Simulation summary

We ran r2SCAN on Tb3Ga5O12 [Ia-3d] and found that its bulk over shear modulus is 1.98, its longitudinal sound speed is 6.42 km/s, its transverse sound speed is 3.53 km/s, its mean sound speed is 3.93 km/s, its Debye temperature is 517 K and its minimum lattice thermal conductivity is 1.5 W/(m K).